We ran RPBE//rev-vdW-DF2 on SiH3SiH2 on Mo(110) with 1.7 preadsorbed (CH3)3CN per nm² (lateral cell area: 1.75 nm²) (remark: the same calculation in rev-vdW-DF2 missed its lab check on clean surfaces) and found that its formation energy relative to SiH4(g) and H2(g) is -1.59 eV.
We ran HSE06 (relaxed in HSE06) on an interstitial O2 molecule in amorphous In-Ga-Zn oxide (In:Ga:Zn = 2:3:1) (at a site beside a void where it rests at charge 0 as a triplet O2 molecule, with O bonded to In at 2.53 Å, and O bonded to no metal, Fermi level at the conduction band minimum, against O2 gas) (remark: a learned potential made the glass; not checked against measurements, and a related check on crystals missed; without dispersion; one site in one model) and found that its formation energy in charge state 0 is 1.04 eV, its formation energy in charge state -1 is 0.05 eV and its formation energy in charge state -2 is -0.64 eV.
We ran optB88-vdW//rev-vdW-DF2 on NbH3Cp adsorbed on Si-terminated NbSi2(10-12) (remark: the same calculation in rev-vdW-DF2 missed its lab check; the surface itself rearranges) and found that its formation energy w.r.t. Nb(s) + CH4(g) + H2(g) is 2.86 eV.
When SiFN(CH3)2 adsorbed on Si-terminated MnP-type RhSi(011) (axes b < a < c) is calculated with r2SCAN+rVV10//rev-vdW-DF2 (remark: the same calculation in rev-vdW-DF2 missed its lab check), the formation energy w.r.t. CH4(g), NH3(g), SiH4(g), HF(g) and H2(g) is -1.68 eV.
We ran HISS on the N-for-O substitution in amorphous In-Ga oxide with 2 In to every 1 Ga (EF at CBM, vs. ½N2 and ½O2, original O-site coordination: 1 Ga (1.90 Å) + 3 In (2.14, 2.20, 2.43 Å)) (remark: a learned potential made the glass; not checked against measurements, and a related check on crystals missed; a single hole may be bound too weakly; one site in one model) and found that its formation energy in charge state 0 is 5.10 eV.
When CCHCHCHC adsorbed on the Cu (111) facet is calculated with rev-vdW-DF2 (remark: this method missed its lab check), the formation energy relative to CH4(g) and H2(g) is 7.57 eV.
When cyclo[CH(SiI2)CHCHCHCH] adsorbed on Si/Ti-terminated Ti5Si3(0001) is calculated with optB88-vdW//rev-vdW-DF2 (remark: the same calculation in rev-vdW-DF2 missed its lab check; the surface itself rearranges; its magnetic state may differ from rev-vdW-DF2's; the program warned about an electronic state), the E_form using HI, SiH4, CH4 and H2 gases as references is 1.25 eV.
When a single water molecule introduced into a-InGaZnO4 (remaining whole or reacting to form two -OH groups) (at a site beside a void where it rests at charge 0 as two hydroxyls, with O bonded to Ga at 1.87 Å, In at 2.23 Å, and O bonded to Zn at 1.99 Å, In at 2.12 Å, Fermi level at the conduction band minimum, against water vapour) is calculated with r2SCAN meta-GGA (remark: a learned potential made the glass; not checked against measurements, and a related check on crystals missed; without dispersion; one site in one model), the formation energy in charge state 0 is -1.07 eV.
We ran rev-vdW-DF2 on TaCp(CO)2 adsorbed on N-terminated ε-TaN(10-11) (remark: this method missed its lab check) and found that its formation energy w.r.t. Ta(s) + CH4(g) + H2O(g) + H2(g) is 4.91 eV.
When the Ta(CH3C(CH2)CH3)I4 adsorbate on the Al-terminated Al3Ta(110) slab is calculated with r2SCAN+rVV10//rev-vdW-DF2 (remark: the same calculation in rev-vdW-DF2 missed its lab check), the formation energy w.r.t. Ta(s) + CH4(g) + HI(g) + H2(g) is -1.77 eV.
When O_i near the SiO2/Si3N4 interface (5.5 Å into the amorphous SiO2 from interface 1, bonded to 2 Si at charge 0, bonded to 2 Si at charge -2, Fermi level at the VBM of amorphous Si3N4, against O2 molecules) is calculated with HSE06 hybrid DFT (remark: one site in one model; not converged with the cell's size; its depth differs with its charge; not checked against measurements), the defect formation energy in charge state -2 is 4.40 eV.
We ran RPBE//rev-vdW-DF2 on NH adspecies on the Al termination of RuAl(100) (remark: the same calculation in rev-vdW-DF2 missed its lab check) and found that its formation energy relative to NH3(g) and H2(g) is 0.18 eV.
When SiH2I adsorbed on Si-terminated t-MoSi2(112) is calculated with rev-vdW-DF2 (remark: this method missed its lab check), the ΔE_form with SiH4, HI and H2 gases as the energy reference is -1.71 eV.
When the N-for-O substitution in amorphous Ga-Zn oxide with 1 Ga to every 2 Zn (EF at CBM, vs. ½N2 and ½O2, original O-site coordination: 1 Ga (1.89 Å) + 3 Zn (1.96, 2.01, 2.02 Å)) is calculated with HISS (remark: a learned potential made the glass; not checked against measurements, and a related check on crystals missed; one site in one model), the formation energy in charge state +1 is 5.97 eV and the formation energy in charge state -1 is 3.54 eV.
When O interstitial in amorphous In2O3 (at a site where it rests at charge 0 as a peroxide ion, with O bonded to In at 2.20 Å, In at 2.49 Å, In at 2.58 Å, In at 2.65 Å, and O bonded to In at 2.21 Å, In at 2.27 Å, In at 2.31 Å, Fermi level at the conduction band minimum, against ½O2) is calculated with HSE06 (relaxed in HSE06) (remark: a learned potential made the glass; not checked against measurements, and a related check on crystals missed; one site in one model), the formation energy in charge state 0 is 0.89 eV, the formation energy in charge state -1 is 1.23 eV and the formation energy in charge state -2 is 0.72 eV.
We ran rev-vdW-DF2 on AlH(CH3)2F adsorbed on the Al/Ir-terminated IrAl(110) surface (remark: this method missed its lab check; a bond is so stretched that an adsorbate may be little more than its pieces; some starts fell apart, so it may be short-lived) and found that its formation energy w.r.t. Al(s) + CH4(g) + HF(g) + H2(g) is -2.69 eV.
We ran DD-PBE0 on F interstitial in amorphous In-Ga-Zn-O (In:Ga:Zn = 1:4:1) (fluoride site at q = -1, bond lengths F–Ga 1.90 Å and F–Zn 2.01 Å, EF at the CBM, referenced to ½F2) (remark: a learned potential made the glass; not checked against measurements; one site in one model) and found that its formation energy in charge state -1 is -3.85 eV.
When Ir(C2H4)2Cp adsorbed on Si-terminated IrSi(011) (axes b < a < c) is calculated with rev-vdW-DF2 (remark: this method missed its lab check; an adsorbed state has a lower form, perhaps behind a barrier), the formation energy (against Ir(C2H4)2Cp(g)) is -1.14 eV and the formation energy w.r.t. Ir(s) + CH4(g) + H2(g) is 9.65 eV.
When the Cl-for-O substitution in amorphous In-Ga oxide with 1 In to every 2 Ga (fourfold oxygen site, Ga–O bonds of 1.88, 1.94, 2.03 and 2.07 Å before substitution, εF at the CBM, ½Cl2 and ½O2 as references) is calculated with HSE06 hybrid DFT (remark: a learned potential made the glass; not checked against measurements; one site in one model; includes a lasting rearrangement of the glass), the formation energy in charge state +1 is 3.34 eV and the formation energy in charge state -1 is 4.41 eV.
We ran RPBE//rev-vdW-DF2 on the acetylacetonate species RuO(acac) adsorbed on the (10-11) face of ruthenium (acac: acetylacetonate) (remark: the same calculation in rev-vdW-DF2 missed its lab check) and found that its formation energy w.r.t. Ru(s) + CH4(g) + H2O(g) + H2(g) is 6.56 eV.
We ran HISS on an O vacancy near the interface of amorphous HfO2 on amorphous In2O3 (0.7 Å into the amorphous HfO2 from interface 2, at a site bonded to 2 Hf + 2 In, Fermi level at the VBM of amorphous In2O3, against O2 molecules) (remark: one site in one model; a nearby site is lower; a lower state of another sort isn't counted; not converged with the cell's size; a lower structure may be missing; not checked against measurements) and found that its defect formation energy in charge state +2 is -2.43 eV.
We ran HSE06 hybrid DFT on N_O in amorphous In-Ga-Zn-O (In:Ga:Zn = 2:1:1) (EF = EC, relative to ½N2 and ½O2, O site with neighbors Ga (1.86 Å), Ga (1.88 Å), Zn (2.10 Å) and In (2.14 Å) in the pristine host) (remark: a learned potential made the glass; not checked against measurements, and a related check on crystals missed; a single hole may be bound too weakly; one site in one model) and found that its formation energy in charge state 0 is 5.08 eV.
When CHNH2 adsorbed on the Ni (111) facet is calculated with RPBE//rev-vdW-DF2 (remark: the same calculation in rev-vdW-DF2 missed its lab check), the ΔE_form with CH4, NH3 and H2 gases as the energy reference is 1.98 eV.
When IrO(chd) adsorbed on Ir(111) (chd: 1,3-cyclohexadiene) is calculated with RPBE//rev-vdW-DF2 (remark: the same calculation in rev-vdW-DF2 missed its lab check), the formation energy w.r.t. Ir(s) + CH4(g) + H2O(g) + H2(g) is 8.45 eV.
We ran r2SCAN+rVV10//rev-vdW-DF2 on CFCO adsorbed on the Rh (211) facet (remark: the same calculation in rev-vdW-DF2 missed its lab check; the slab's lower magnetic state isn't used) and found that its E_form using H2O, CH4, HF and H2 gases as references is 2.84 eV.
When an O vacancy near the interface of orthorhombic Hf0.5Zr0.5O2(100) on amorphous SiO2 (0.3 Å into the orthorhombic Hf0.5Zr0.5O2 from interface 2, at a site bonded to 1 Hf + 1 Si + 1 Zr, Fermi level at the VBM of orthorhombic Hf0.5Zr0.5O2, against O2 molecules) is calculated with HSE06 hybrid DFT (remark: one site in one model; not checked against measurements), the defect formation energy in charge state 0 is 5.60 eV, the defect formation energy in charge state -1 is 10.69 eV and the defect formation energy in charge state -2 is 16.13 eV.
We ran optB88-vdW//rev-vdW-DF2 on Mo(NH2)I2/β-Mo2N(001) (mixed Mo/N termination) (remark: the same calculation in rev-vdW-DF2 missed its lab check; the program warned about an electronic state) and found that its formation energy w.r.t. Mo(s) + HI(g) + NH3(g) + H2(g) is -4.73 eV.
We ran r2SCAN meta-GGA on a neutral N-site vacancy in titanium nitride TiN [Fm-3m] (Δμi ≤ 0 and vacancy E_f ≥ 0 as the only bounds on the rich limits, no limits from other compounds) (remark: not checked against measurements) and found that its E_f (Ti-rich) is 0.00 eV and its E_f (N-rich) is 2.22 eV.
When CH2OH adspecies on the Si termination of Mo3Si(110) is calculated with rev-vdW-DF2 (remark: this method missed its lab check), the ΔE_form with CH4, H2O and H2 gases as the energy reference is 0.86 eV.
When interstitial F in amorphous In-Zn oxide (In:Zn = 1:3) (at a site where it rests at charge -1 as a fluoride ion, with F bonded to Zn at 2.03 Å, Zn at 2.09 Å, Zn at 2.26 Å, Fermi level at the conduction band minimum, against ½F2) is calculated with DD-PBE0 (remark: a learned potential made the glass; not checked against measurements; one site in one model), the formation energy in charge state -1 is -3.34 eV.
When amorphous Ga2O3 with one O atom replaced by F (O site, d(Ga–O) = 1.85, 1.85, 1.96 Å in the defect-free cell, EF = E_CBM, chemical potentials from ½F2 and ½O2) is calculated with HSE06 hybrid DFT (remark: a learned potential made the glass; not checked against measurements; one site in one model), the formation energy in charge state +1 is -0.34 eV.
When Co(iPr-dad) adsorbed on Co/Si-terminated CoSi2(110) (iPr-dad: 1,4-diisopropyl-1,4-diazabutadiene) is calculated with r2SCAN+rVV10//rev-vdW-DF2 (remark: the same calculation in rev-vdW-DF2 missed its lab check), the formation energy w.r.t. Co(s) + CH4(g) + NH3(g) + H2(g) is 5.90 eV.